Calculations on the Al2O3(0001) (corundum type)–Ir(001) interface with r2SCAN+rVV10 with HSE06 band edges yield a Schottky barrier Φ_n of 5.54 eV.
With r2SCAN+rVV10 with HSE06 band edges, we obtain for the monoclinic As2Te3(100)/orthorhombic LaAsTe(100) heterointerface a valence band step from LaAsTe to As2Te3 of -0.22 eV and a conduction band step from LaAsTe to As2Te3 of -0.01 eV.
Calculations on monoclinic CuAl(11-2) grown on cubic LaNi2(110) with r2SCAN+rVV10 yield a work of separation of 3.04 J m⁻², a shortest film–substrate distance of 2.27 Å and a Φ(CuAl) − Φ(LaNi2) of 1.61 eV.
With r2SCAN with HSE06 band edges, we obtain for crystalline Ir3Mg on amorphous Al2O3 with 7 O/nm² between them (remark: a learned potential made the glass; doubtful) a Schottky barrier Φ_p of 2.931 eV.
Calculations on Al_Si at the CoSi2(110)/Si(110) interface (1.59×10¹⁴/cm²) with r2SCAN (remark: an idealized interface; this method failed its lab check) yield an n-type SBH of 0.35 eV and a valence-band Schottky barrier of 0.43 eV.
With r2SCAN+rVV10, we obtain for tetragonal TiAl3(001) grown on fcc Ni(100) a work of separation of 4.91 J m⁻², a shortest film–substrate distance of 2.32 Å and a Φ(TiAl3) − Φ(Ni) of -0.77 eV.
Calculations on trigonal La2O3(01-11) grown on rhombohedral NaInSe2(10-11) with r2SCAN+rVV10 yield a work of separation of 0.71 J m⁻², a shortest film–substrate distance of 2.54 Å and an interfacial dipole energy of -0.12 eV.
Calculations on Ag(111) on CaSnO3(001) (orthorhombic perovskite structure) with r2SCAN+rVV10 (remark: this method failed a lab check: a work of adhesion's change between two substrates) yield a work of separation of 1.00 J m⁻², an interfacial work of adhesion (bounded above by 2γ of the metal) of 1.00 J m⁻² and a contact angle of 101 °.
Calculations on monoclinic LuNbO4(110) grown on orthorhombic LaOS(110) with r2SCAN+rVV10 yield a work of separation of 1.42 J m⁻², a shortest film–substrate distance of 2.21 Å and an interfacial dipole energy of 0.27 eV.
With r2SCAN+rVV10, we obtain for the orthorhombic perovskite-type SrSnO3(001)–Cu(001) interface an interface spacing of 1.49 Å.
Calculations on the hexagonal BN(0001)/tetragonal KrF2(211) heterointerface with r2SCAN+rVV10 with HSE06 band edges yield a valence band step from KrF2 to BN of 2.04 eV and a conduction band step from KrF2 to BN of 2.91 eV.
Calculations on tetragonal Ti3Ge(101) grown on cubic Pd3Sn(111) with r2SCAN+rVV10 yield a work of separation of 3.37 J m⁻², a shortest film–substrate distance of 2.44 Å and a Φ(Ti3Ge) − Φ(Pd3Sn) of -0.66 eV.
Calculations on a GaSb/AlAs1−xSbx (x = 0.875) heterostructure (substrate: InAs(001)) with HSE06 with spin–orbit coupling yield a conduction band step from GaSb to AlAs0.125Sb0.875 of 0.365 eV, a valence band step from AlAs0.125Sb0.875 to GaSb of 0.522 eV, a calculated bandgap of GaSb of 0.610 eV and a calculated bandgap of AlAs0.125Sb0.875 of 1.497 eV.
Calculations on F-43m SiC(110) on P-3m1 TiS2(0001) with r2SCAN+rVV10 yield a work of separation of 0.59 J m⁻², a shortest film–substrate distance of 2.31 Å and an interfacial dipole energy of -0.28 eV.
Calculations on tetragonal Ca2ZnN2(001) grown on rhombohedral Sb2Te2Se(0001) with r2SCAN+rVV10 yield a work of separation of 0.53 J m⁻², a shortest film–substrate distance of 3.27 Å and an interfacial dipole energy of -1.99 eV.
Calculations on the orthorhombic AlInN2(010) [wurtzite (10-10)]/ilmenite-type CaSnO3(0001) heterointerface with r2SCAN+rVV10 with HSE06 band edges yield a valence band step from CaSnO3 to AlInN2 of 2.41 eV and a conduction band step from CaSnO3 to AlInN2 of 0.12 eV.
With r2SCAN+rVV10 with HSE06 band edges, we obtain for a bilayer with MoS2 on top of SbI3 (remark: this method failed a lab check: barrier for holes) a valence band step from MoS2 to SbI3 of -0.227 eV.
Calculations on the Ca-terminated orthorhombic perovskite-type CaZrO3(010)–Pb(001) interface with r2SCAN+rVV10 yield an interface spacing of 2.70 Å.
Calculations on a rhombohedral Bi(0001) contact on cubic C(111) with r2SCAN+rVV10 with HSE06 band edges (remark: this method failed a lab check: a barrier's change between two metals on one substrate) yield a Schottky barrier Φ_n of 4.18 eV and a Schottky barrier Φ_p of 1.13 eV.
Calculations on hexagonal BaAg5(10-10) grown on rhombohedral KLaS2(10-14) with r2SCAN+rVV10 (remark: this method failed a lab check: work of separation) yield a work of separation of 0.74 J m⁻².
Calculations on Ir(001) on CaF2(110) (fluorite structure) with r2SCAN+rVV10 (remark: this method failed a lab check: a work of adhesion's change between two substrates) yield a work of separation of 0.70 J m⁻², an interfacial work of adhesion (bounded above by 2γ of the metal) of 0.70 J m⁻² and a contact angle of 143 °.
With r2SCAN+rVV10 with HSE06 band edges, we obtain for the orthorhombic Ta3N5(001)/rhombohedral GeSb2Te4(0001) heterointerface a valence band step from GeSb2Te4 to Ta3N5 of -0.42 eV.
Calculations on the tetragonal ZrO2(101)/enargite Cu3AsS4(010) heterointerface with r2SCAN+rVV10 with HSE06 band edges yield a valence band step from Cu3AsS4 to ZrO2 of -3.07 eV and a conduction band step from Cu3AsS4 to ZrO2 of 1.65 eV.
Calculations on cubic MgSe(100) grown on rhombohedral LaAlO3(01-12) with r2SCAN+rVV10 yield a shortest film–substrate distance of 1.95 Å.
Calculations on a hexagonal YGa2(10-11) contact on cubic CaSe(100) with r2SCAN+rVV10 with HSE06 band edges (remark: this method failed a lab check: a barrier's change between two metals on one substrate) yield a Schottky barrier Φ_n of 0.79 eV and a Schottky barrier Φ_p of 2.06 eV.
Calculations on D03 Fe3Si(100) grown on tetragonal BaZrN2(001) with r2SCAN+rVV10 yield a shortest film–substrate distance of 1.96 Å and an interfacial dipole energy of 3.23 eV.
With r2SCAN+rVV10 with HSE06 band edges, we obtain for a 1T'-MoTe2(001) contact on rhombohedral Y6WO12(11-20) (remark: this method failed a lab check: a barrier's change between two metals on one substrate) a Schottky barrier Φ_n of 3.26 eV and a Schottky barrier Φ_p of 1.16 eV.
Calculations on a Ni3Sb/α-Ga2O3(0001) Schottky contact with r2SCAN with HSE06 band edges (remark: this method failed its lab check) yield a Schottky barrier Φ_n of 2.46 eV and a Schottky barrier Φ_p of 2.17 eV.
With r2SCAN+rVV10, we obtain for pyrite-type PdAs2(100) grown on tetragonal FeGa3(001) (remark: this method failed a lab check: work of separation) a work of separation of 1.88 J m⁻².
With r2SCAN, we obtain for the largely disordered Cd3Pb/ZrO2 interface (remark: a learned potential made the glass) a vacuum work function of the electrode cleaved from the insulator of 3.893 eV and an unrelaxed W_sep of 0.414 J m⁻².
Calculations on an AlAs1−xPx (x = 0.3125)/InxGa1−xP (x = 0.25) heterostructure (substrate: GaAs(110)) with HSE06 with spin–orbit coupling yield a conduction band step from AlAs0.6875P0.3125 to In0.25Ga0.75P of 0.178 eV, a valence band step from In0.25Ga0.75P to AlAs0.6875P0.3125 of -0.262 eV, a calculated bandgap of AlAs0.6875P0.3125 of 1.983 eV and a calculated bandgap of In0.25Ga0.75P of 1.899 eV.
With HSE06, we obtain for the cubic ZnSe(110)/tetragonal Ga2AsP(112) [zincblende (110)] heterointerface, fit 2 (remark: not checked against measurements) a valence band step from Ga2AsP to ZnSe of -0.81 eV and a conduction band step from Ga2AsP to ZnSe of -0.23 eV.